Within SOGGA, an Al atom occupying a Ni lattice site (AlNi) (site 1 of 2) in HfTaNi6 in P-6m2, #187 (1 in every 18 substituted) is found to have a DOS within ~0.4 eV of EF of 0.562 states/eV per atom. An Os atom occupying a Ru lattice site (OsRu) in SrRuGe3 in I4mm, #107 (1 in every 5 substituted) was studied in HSE06, where its DOS within ~0.4 eV of EF equals 0.449 states/eV per atom. Within HISS, a Sn atom occupying an Al lattice site (SnAl) (site 1 of 3) in FeAl6 in Cmcm, #63 (1 in every 24 substituted) is found to have a DOS within ~0.4 eV of EF of 0.230 states/eV per atom. Within r2SCAN, Zr3TiMo2N6 in C2/m, #12 is found to have a DOS within ~0.4 eV of EF of 0.391 states/eV per atom. A Ca atom occupying a Ta lattice site (CaTa) in TaMoN in P4/nmm, #129 (1 in every 8 substituted) was studied in r2SCAN, where its DOS within ~0.4 eV of EF equals 0.253 states/eV per atom. A neutral interstitial N atom (N_i) in Ca3Cu4 in R-3, #148 (supercell size: 28 atoms) was studied in PBEsol, where its DOS within ~0.4 eV of EF equals 0.455 states/eV per atom. Within r2SCAN, Sn2Ge5 in P-1, #2 is found to have a DOS within ~0.4 eV of EF of 0.055 states/eV per atom. Ca2PdAl3 in P63/mmc, #194 was studied in r²SCAN+rVV10, where its DOS within ~0.4 eV of EF equals 0.377 states/eV per atom. HfZr2ZnO in Cmc21, #36 was studied in r2SCAN, where its DOS within ~0.4 eV of EF equals 0.601 states/eV per atom, its polycrystalline shear modulus in the Voigt-Reuss-Hill approximation equals 86.66 GPa, its Young's modulus (Voigt–Reuss–Hill average) equals 217.7 GPa, its mixing energy relative to Zr3ZnO and Hf3ZnO in the Cmcm structure equals -0.841 meV/atom, its Hill-averaged Poisson ratio equals 0.256 and its longitudinal sound velocity vl (polycrystalline) equals 5.478 km s⁻¹. Within HSE06, a Mn atom occupying a Cu lattice site (MnCu) in TaCuAl6 in P4/mmm, #123 (1 in every 4 substituted) is found to have a DOS within ~0.4 eV of EF of 0.363 states/eV per atom. Within PBEsol, a neutral vacancy on the Al sublattice (VAl) (12-fold site) in NbCoAl5 in P4/mmm, #123 (supercell size: 28 atoms) is found to have a DOS within ~0.4 eV of EF of 0.435 states/eV per atom. La2Rh4AlGe3 in P-4m2 was studied in vdW-DF3-opt1, where its DOS within ~0.4 eV of EF equals 0.652 states/eV per atom. Within rev-vdW-DF2, Hf4S2Se5Te in P3m1, #156 is found to have a DOS within ~0.4 eV of EF of 0.159 states/eV per atom. Within PBEsol, Y2AuZn3Ga4 in C222, #21 is found to have a DOS within ~0.4 eV of EF of 0.317 states/eV per atom. A neutral Zn-on-Nb antisite (ZnNb) in Nb2Pd9Zn in P4/mmm, #123 (supercell size: 24 atoms) was studied in r2SCAN (remark: doubtful: the average over energy may be far from the value at the Fermi level itself, and can even change the other way), where its DOS within ~0.4 eV of EF equals 0.496 states/eV per atom. An Al atom occupying a B lattice site (AlB) (site 2 of 2) in InB4Sb5 in Cm, #8 (1 in every 12 substituted) was studied in r²SCAN+SOC, where its DOS within ~0.4 eV of EF equals 0.080 states/eV per atom. A Ni atom occupying a Zn lattice site (NiZn) (site 3 of 5) in Ca2Zn7In in P-4m2, #115 (14.3% Ni doping) was studied in LDA+SOC, where its DOS within ~0.4 eV of EF equals 0.521 states/eV per atom. A Hf atom occupying a Ti lattice site (HfTi) in TiW6 in R-3m, #166 (1 in every 4 substituted) was studied in PBEsol, where its DOS within ~0.4 eV of EF equals 0.456 states/eV per atom. A15 Ti3Au was studied in HSE12, where its DOS within ~0.4 eV of EF equals 0.580 states/eV per atom. An Au atom occupying a Ti lattice site (AuTi) (15-fold site) in Ti5Ge3 in P63/mcm, #193 (1 in every 20 substituted) was studied in optB88-vdW, where its DOS within ~0.4 eV of EF equals 0.772 states/eV per atom. Within HSE12s, Ag substituting for Au in Au2Bi3 in P63/mmc (1 in 12) is found to have a DOS within ~0.4 eV of EF of 0.337 states/eV per atom. A neutral Al vacancy (next to 6 Ag and 6 Al) in Ag4Al5 in C2/m (27-atom cell) was studied in LDA, where its DOS within ~0.4 eV of EF equals 0.285 states/eV per atom. α-titanium was studied in SOGGA, where its DOS within ~0.4 eV of EF equals 1.298 states/eV per atom. HfTiGe in Fmmm, #69 was studied in r2SCAN, where its DOS within ~0.4 eV of EF equals 0.840 states/eV per atom. A neutral N interstitial in Ti2VMo5N4 in Pmm2 (24-atom cell) was studied in r2SCAN, where its DOS within ~0.4 eV of EF equals 0.508 states/eV per atom. Sc4Ir3Ag in R-3m was studied in r2SCAN, where its DOS within ~0.4 eV of EF equals 0.447 states/eV per atom. CrWMn2Rh12 in I4/mmm, #139 was studied in r2SCAN, where its DOS within ~0.4 eV of EF equals 0.965 states/eV per atom, its spin polarisation in the vicinity of the Fermi level equals 24.91 %, its largest local magnetic moment (spin contribution) equals 3.820 μ_B and its mixing energy relative to CrMnRh6 and WMnRh6 in the P4/mmm structure equals 1.176 meV/atom. HfPdTe4 in P-3m1, #164 was studied in LDA (VWN) (remark: doubtful), where its DOS within ~0.4 eV of EF equals 0.424 states/eV per atom. Within LDA, a Mn atom occupying a Ru lattice site (MnRu) in RuI3 (ruthenium triiodide) in P63/mcm, #193 (1 in every 6 substituted) is found to have a DOS within ~0.4 eV of EF of 0.895 states/eV per atom, a spin polarisation in the vicinity of the Fermi level of 16.09 %, a total magnetic moment per cell of 1.69 μ_B and a largest local magnetic moment (spin contribution) of 3.878 μ_B. Within LDA, a neutral O interstitial in Zr4SnPN2 in P-6m2 (32-atom cell) is found to have a DOS within ~0.4 eV of EF of 0.356 states/eV per atom. Within r2SCAN, a neutral vacancy on the Ni sublattice (VNi) (next to 8 Co and 4 Ni) in Co3PdNi3 in I4mm, #107 (supercell size: 35 atoms) is found to have a DOS within ~0.4 eV of EF of 0.980 states/eV per atom, a spin polarisation in the vicinity of the Fermi level of -70.21 %, a total magnetic moment per cell of 40.52 μ_B and a largest local magnetic moment (spin contribution) of 2.113 μ_B. Within r2SCAN, a Rh atom occupying an Ir lattice site (RhIr) (next to 10 Ir and 2 Ti) in TiIr7 in Fm-3m, #225 (1 in every 28 substituted) is found to have a DOS within ~0.4 eV of EF of 0.708 states/eV per atom.